First-principles data

amorphous Ga-Zn-O with Ga:Zn = 5:1, O atom (bonded to 3 Ga; 3.61 Å from the defect) at interstitial H (charge +1; as a hydroxyl; nearest metals Ga at 2.4 Å, Ga at 2.5 Å, Ga at 2.9 Å, Ga at 3.1 Å and Zn at 3.3 Å) by r2SCAN meta-GGA (remark: such values missed their lab check; a learned potential made the glass) → nuclear quadrupole coupling constant C_Q of ¹⁷O 5.37 MHz, η (EFG) 0.40
amorphous In-Ga-Zn oxide (In:Ga:Zn = 1:4:1), O atom (bonded to 2 Ga and 1 Zn at 1.81 to 1.98 Å), defect-free, quenched sample 3 by HSE06 on r2SCAN geometries (remark: such values missed their lab check; a learned potential made the glass) → nuclear quadrupole coupling constant C_Q of ¹⁷O 5.47 MHz